Simulation summary

According to r²SCAN, Co5Cr3 (space group Cmmm) has an ε_2^inter(3 eV) of 21 and an ε_2^inter(5 eV) of 7.0. At the r²SCAN level, Sn2Pd8Zr (space group C2/m) shows an ε_2^inter(3 eV) of 15 and an ε_2^inter(5 eV) of 7.1.